{"formula": "low-density amorphous structure of InGaZnO4 at 4.75 grams per cubic centimetre", "case": "Ga atom (bonded to 4 O; 3.78 Å from the defect) at interstitial H (charge +1; as a hydroxyl; nearest metals In at 2.5 Å, In at 2.6 Å, In at 2.7 Å, Zn at 2.9 Å and Ga at 3.2 Å)", "xc": "DFT (r2SCAN)", "remark": "not checked against measurements; a learned potential made the glass; without the cell's charged background, about 0.2 eV higher per unit of positive charge; with the core hole its sign may differ", "initial-state Ga 1s binding-energy shift (relative to its element's mean in the defect-free film) [eV]": -0.17, "initial-state Ga 1s binding-energy shift (relative to the same atom without the defect) [eV]": 0.05}